## a-Al2O3/a-InGaZnO4 stack, O atom (bonded to 3 Al at 1.72 to 1.93 Å; 2.9 Å from the defect's centre; 2.9 Å into the amorphous Al2O3 from the interface) at an O vacancy with 2 N in place of 2 O beside it (charge +3; spin moment 1 μB; 0.5 Å into the amorphous Al2O3 from the interface) in a stack
PBEsol ΔSCF on HSE06 geometries results
remark: atoms' shifts narrowly missed their lab check; one small model of the interface; includes a wider rearrangement of the stack; an unsure alignment; atoms move off their sites
initial-state component of the O 1s CLS vs. the same atom in the defect-free cell: 0.44 eV
contribution of final-state screening to the oxygen 1s XPS shift compared with the same atom without the defect: -0.08 eV